Computed values

the gas-phase silylation SiHCl3 + SiH4 → SiH3SiCl3 + H2; CCSD(T)//ωB97X-D3(BJ) (remark: not checked against measurements); H(TS) − H(separated reactants) at 298 K on the singlet (S = 0) surface: 300.6 kJ/mol